DFT results

formula, space group, method, result
Sc3NiAg, Fmmm, DFT (r2SCAN), main component V_zz of the EFG tensor at Ni -0.55 ×10²¹ V/m²; EFG asymmetry parameter η at the Ni site 0.00; magnitude of the Ni quadrupole coupling constant 2.16 MHz; highest ν_NQR(Ni) 1.08 MHz; main component V_zz of the EFG tensor at Ag 3.24 ×10²¹ V/m²; EFG asymmetry parameter η at the Ag site 0.28
(NH4)2SrFe(CN)6·2H2O, C2/c, r2SCAN+rVV10, mean Bader atomic volume of strontium 17.2 Å3; mean Bader atomic volume of iron 7.8 Å3; mean Bader atomic volume of carbon 10.3 Å3; mean Bader atomic volume of oxygen 19.0 Å3; mean Bader atomic volume of nitrogen 19.2 Å3; mean Bader atomic volume of hydrogen 2.6 Å3